Within r2SCAN+rVV10, the P63/m Si3N4(10-10)/Pnma GdScO3(001) interface is found to have an ideal work of separation (W_sep) of 2.37 J/m^2, a shortest film–substrate distance of 1.65 angstrom and a dipole-induced potential shift at the interface of 2.19 eV.